Simulation summary

- H-passivated 4H-SiC(000-1), neutral N atom on C's site, surface supercell of 0.98 nm²: r²SCAN+rVV10 (remark: this method missed its lab check) segregation energy from the fifth atomic layer to the third atomic layer (negative if favourable) 0.12 eV, segregation energy from the fifth atomic layer to the top atomic layer, with that site's H gone to the gas as ½ H2 (negative if favourable) -1.54 eV